Relaxed structures from a DFT study of a recoiling Al atom in AlSb (F-43m); bonded to 4 Sb, 144-atom cell at 0 K, 28° from pointing at a bonded neighbour, on a line that passes 0.5 Å from the Al atom 4.3 Å ahead

They can include metastable forms, forms that only their symmetry keeps from distorting, and reference structures, such as a clean host or a free molecule. Many lattices were held, and may come from another functional. Learned potentials proposed many of the starting structures, and made any amorphous part.

A supercell after a recoil (72 Al and 72 Sb atoms), relaxed in r2SCAN:
144
Lattice="12.3627 -9.272 -9.272 12.3627 -9.272 9.272 -12.3627 -9.272 9.272" pbc="T T T"
Sb 10.894 -10.772 -7.689
Al 9.336 -9.223 -6.169
Al 12.499 -12.271 -6.121
Sb 10.922 -13.851 -4.62
Sb 7.792 -10.78 -4.625
Sb 16.843 -13.745 -4.519
Sb 14.152 -10.917 -4.527
Al 6.245 -15.401 -3.091
Al 18.495 -15.338 -3.142
Al 9.365 -12.314 -3.083
Al 6.243 -9.226 -3.09
Al 12.531 -15.319 -3.036
Sb 14.174 -13.724 -1.632
Sb 4.684 -10.767 -1.554
Sb 10.925 -10.777 -1.55
Sb 4.695 -16.943 -1.546
Sb 10.911 -16.918 -1.548
Sb 17.041 -16.928 -1.537
Sb 7.788 -13.856 -1.543
Sb 7.793 -7.687 -1.54
Sb 4.691 -4.587 -1.541
Al 12.514 -12.352 -0.059
Al 0.034 -18.493 0.005
Al 6.214 -18.519 -0.006
Al 12.425 -18.489 -0.007
Al 18.586 -18.479 -0.005
Al 3.116 -15.416 -0.022
Al 9.357 -15.386 -0.004
Al 15.449 -15.382 -0.009
Al 0.051 -12.324 0.021
Al 6.238 -12.301 -0.015
Al 3.138 -9.231 -0.001
Al 9.355 -9.243 -0.015
Al 0.073 -6.14 0.033
Al 6.231 -6.146 0.003
Al 3.13 -3.06 0.009
Sb 4.677 -20.044 1.54
Sb 17.056 -20.037 1.547
Sb 7.773 -16.951 1.546
Sb 1.588 -16.945 1.54
Sb 4.627 -13.813 1.501
Sb 10.906 -13.844 1.523
Sb 7.788 -10.777 1.539
Sb 13.959 -10.766 1.548
Sb -1.511 -7.678 1.548
Sb 4.687 -7.696 1.539
Sb 13.951 -16.964 1.567
Sb 20.141 -16.953 1.555
Sb -1.51 -13.864 1.55
Sb 17.033 -13.885 1.563
Sb 1.582 -10.755 1.554
Sb 1.607 -4.605 1.574
Al 9.35 -18.583 3.049
Al 6.15 -15.356 3.041
Al 12.426 -21.619 3.106
Al 18.601 -21.586 3.094
Al 3.057 -18.569 3.086
Al 15.508 -18.501 3.099
Al 0.039 -15.415 3.092
Al 12.413 -15.394 3.08
Al 18.594 -15.406 3.098
Al -3.056 -12.312 3.088
Al 3.117 -12.294 3.111
Al 9.353 -12.316 3.065
Al 15.499 -12.316 3.09
Al 0.05 -9.206 3.108
Al 6.241 -9.224 3.085
Al -3.01 -6.12 3.125
Al 3.201 -6.117 3.121
Sb 10.841 -23.135 4.639
Sb 17.052 -23.138 4.634
Sb 7.721 -20.09 4.637
Sb 13.96 -20.049 4.638
Sb 4.639 -16.977 4.632
Sb 10.851 -16.964 4.647
Sb 17.054 -16.957 4.643
Sb -4.579 -13.868 4.647
Sb 1.586 -13.866 4.643
Sb 7.772 -13.864 4.643
Sb 13.951 -13.863 4.648
Sb -1.498 -10.766 4.635
Sb 4.692 -10.764 4.637
Sb 10.854 -10.765 4.646
Sb -4.573 -7.68 4.643
Sb 1.605 -7.662 4.636
Sb -1.46 -16.981 4.653
Al 7.683 -17.026 4.72
Sb 7.741 -7.664 4.657
Al 0.152 -18.576 6.123
Al 12.4 -24.679 6.18
Al 9.304 -21.609 6.218
Al 15.508 -21.594 6.181
Al 12.419 -18.521 6.205
Al -3.017 -15.425 6.179
Al 3.119 -15.402 6.216
Al 15.511 -15.406 6.183
Al -6.122 -12.313 6.19
Al 0.042 -12.312 6.192
Al 6.216 -12.301 6.209
Al 12.426 -12.292 6.184
Al -3.014 -9.204 6.194
Al 3.146 -9.204 6.184
Al 9.301 -9.212 6.185
Al 6.038 -18.67 6.303
Al 9.373 -15.354 6.267
Sb 4.39 -20.284 7.628
Sb 10.85 -26.215 7.728
Sb 7.712 -23.127 7.729
Sb 13.946 -23.126 7.719
Sb 10.867 -20.059 7.738
Sb 1.602 -16.985 7.736
Sb 7.75 -16.98 7.731
Sb 13.956 -16.948 7.727
Sb -1.494 -13.873 7.735
Sb 4.678 -13.857 7.74
Sb -4.566 -10.762 7.735
Sb 1.604 -10.768 7.724
Sb 7.785 -10.771 7.746
Sb 13.964 -10.76 7.742
Sb 10.917 -13.814 7.784
Al 6.121 -21.564 9.238
Al 9.292 -24.663 9.263
Al 3.182 -18.545 9.252
Al 9.322 -18.535 9.293
Al 0.056 -15.427 9.27
Al 6.208 -15.397 9.297
Al -3.064 -12.348 9.278
Al 3.133 -12.306 9.288
Al 9.33 -12.295 9.314
Sb 7.733 -20.066 10.8
Sb -1.502 -16.953 10.827
Sb 4.687 -16.975 10.822
Sb -4.619 -13.863 10.848
Sb 1.602 -13.88 10.819
Sb 7.792 -13.873 10.83
Sb -1.455 -10.824 10.78
Al 0.048 -18.507 12.361
Al 6.24 -18.501 12.373
Al -3.066 -15.42 12.37
Al 3.149 -15.423 12.365
Al -6.271 -12.398 12.396
Sb 4.688 -20.046 13.917
Sb 1.589 -16.958 13.912
Al 3.144 -18.496 15.459
